DFT results

BaCu2V2O8 in #122 / r2SCAN and HSE06 / strongest infrared line: 767 cm-1 / strongest infrared line's intensity: 3223 km/mol / total infrared intensity: 10466 km/mol / highest polar longitudinal frequency: 929 cm-1
β-sodium azide / DFT-r2SCAN / strongest infrared line: 2195 cm-1 / strongest infrared line's intensity: 1229 km/mol / total infrared intensity: 1568 km/mol / highest polar longitudinal frequency: 2274 cm-1
CaYCuSe3 in Cmcm / DFT-r2SCAN / strongest infrared line: 167 cm-1 / strongest infrared line's intensity: 596 km/mol / total infrared intensity: 1738 km/mol / highest polar longitudinal frequency: 243 cm-1
MnPt3O8 in R-3m / r2SCAN+rVV10 and HSE06 / strongest infrared line: 493 cm-1 / strongest infrared line's intensity: 5094 km/mol / total infrared intensity: 7792 km/mol / highest polar longitudinal frequency: 667 cm-1
SrNi(SeO4)2 in #148 / r2SCAN+U and HSE06 / strongest infrared line: 850 cm-1 / strongest infrared line's intensity: 1927 km/mol / total infrared intensity: 4958 km/mol / highest polar longitudinal frequency: 914 cm-1
octalithium plumbate in #148 / DFT-r2SCAN / strongest infrared line: 533 cm-1 / strongest infrared line's intensity: 2079 km/mol / total infrared intensity: 7995 km/mol / highest polar longitudinal frequency: 730 cm-1
rhombohedral europium oxyfluoride / r2SCAN and HSE06 / strongest infrared line: 371 cm-1 / strongest infrared line's intensity: 613 km/mol / total infrared intensity: 1471 km/mol / highest polar longitudinal frequency: 547 cm-1
Pb4(CO3)Cl6·H2O in #11 / r2SCAN+rVV10 and r2SCAN / strongest infrared line: 1452 cm-1 / strongest infrared line's intensity: 2233 km/mol / total infrared intensity: 9857 km/mol / highest polar longitudinal frequency: 3589 cm-1
Ba2VSe4 in #11 / r2SCAN+U+rVV10 and HSE06 / strongest infrared line: 309 cm-1 / strongest infrared line's intensity: 441 km/mol / total infrared intensity: 1450 km/mol / highest polar longitudinal frequency: 379 cm-1
Ba2Ga6O11 in #58 / DFT-r2SCAN / strongest infrared line: 371 cm-1 / strongest infrared line's intensity: 830 km/mol / total infrared intensity: 11488 km/mol / highest polar longitudinal frequency: 804 cm-1
Cd4Te3Se in #215 / r2SCAN+rVV10 and r2SCAN / strongest infrared line: 144 cm-1 / strongest infrared line's intensity: 722 km/mol / total infrared intensity: 1070 km/mol / highest polar longitudinal frequency: 182 cm-1
GeVMoO6 in #7 / r2SCAN+U and HSE06 / strongest infrared line: 416 cm-1 / strongest infrared line's intensity: 2972 km/mol / total infrared intensity: 12733 km/mol / highest polar longitudinal frequency: 791 cm-1
Bi2CoO3(SO4) in #57 / r2SCAN+U+rVV10 and HSE06 / strongest infrared line: 1109 cm-1 / strongest infrared line's intensity: 1507 km/mol / total infrared intensity: 8118 km/mol / highest polar longitudinal frequency: 1177 cm-1
Zn2SiS4 in #121 / DFT-r2SCAN / strongest infrared line: 527 cm-1 / strongest infrared line's intensity: 859 km/mol / total infrared intensity: 2485 km/mol / highest polar longitudinal frequency: 557 cm-1
BaSc2(SeO3)4 in #2 / DFT-r2SCAN / strongest infrared line: 701 cm-1 / strongest infrared line's intensity: 2269 km/mol / total infrared intensity: 14863 km/mol / highest polar longitudinal frequency: 881 cm-1
AgTa2F12 in P-1 / r2SCAN+rVV10 and HSE06 / strongest infrared line: 581 cm-1 / strongest infrared line's intensity: 879 km/mol / total infrared intensity: 4384 km/mol / highest polar longitudinal frequency: 740 cm-1